Computed values

Ag6AsPS6 (space group R3) by DFT-LDA (remark: doubtful: it includes the strain energy of another functional's geometry) -> formation energy referenced to the R3c phases of Ag3AsS3 and Ag3PS3 -0.066 meV/atom